Simulation summary

the Ca3Ti2O7(100)/CaO(100) interface was studied in r2SCAN+rVV10, where its work of separation equals 0.792 J/m², its shortest distance across equals 2.32 Å and its interface dipole equals 0.0969 eV.
the Cu(100)/YN(100) interface was studied in r2SCAN+rVV10 (remark: this method failed a lab check: work of separation), where its work of separation equals 1.88 J/m².